DFT results

| Formula | Symmetry | System | Method | Mean electron mass [m_e] | expt. |
|---|---|---|---|---|---|
| Cs2PdF6 | Fm-3m, No. 225 | - | r²SCAN | 3.27 | - |
| TiO2(B) | - | uniaxially strained by -2% along [010] | r²SCAN | 2.01 | unstrained TiO2 (anatase, I41/amd): electron mass 1 m_e (single crystal) |